DFT results

| Crystal | Symmetry | Case | Theory | Remark | Result |
|---|---|---|---|---|---|
| amorphous In-Zn oxide (In:Zn = 1:5) | - | O atom (neighbours Zn at 1.94 Å (which has 4 O), Zn at 1.95 Å (4 O), Zn at 1.97 Å (3 O), Zn at 2.01 Å (3 O); 2.65 Å from the defect) at an O vacancy (charge 0; the missing O was bonded to 4 Zn; nearest metals Zn at 1.5 Å, Zn at 1.8 Å, Zn at 2.0 Å, Zn at 2.4 Å and Zn at 3.2 Å) | r2SCAN with half a core hole | such values missed their lab check; a learned potential made the glass | change in oxygen K-edge X-ray absorption onset energy from that of the same atom without the defect -0.34 eV; O K-edge XAS spectral centroid relative to that of the same atom in the absence of the defect -0.23 eV |
| wurtzite AlN | P63mc | Ca on Al's site next to Ca on Al's site, charge 0, spin 1, about C1 symmetry, nucleus: Al with 4 N at 1.85 to 1.90 Å, 3.45 Å from the atom with the most spin | DD-PBE0 on HSE06 geometries | the isotropic part lacks core polarization | ²⁷Al isotropic hyperfine coupling constant -15.1 MHz; ²⁷Al dipolar hyperfine coupling b (A$_∥$ = a$_{iso}$ + 2b) 0.36 MHz |